DFT results

Within r2SCAN meta-GGA, CoAg4Al3 (R3m) (spins ferromagnetic) is found to have a net magnetic moment μ of 0.12 μB/atom.

orthorhombic LaMn2Si2N (No. 65) (under uniaxial strain of -1% in the [100] direction) was studied in r2SCAN meta-GGA, where its net magnetic moment μ equals 0.00 μB/atom.

Within MVS, orthorhombic Cr2Se2ClI (No. 25) ((001)-plane biaxial strain: +1%) is found to have a net magnetic moment μ of 1.00 μB/atom.

orthorhombic Co3Si (No. 59) was studied in DFT (PBEsol), where its net magnetic moment μ equals 0.76 μB/atom.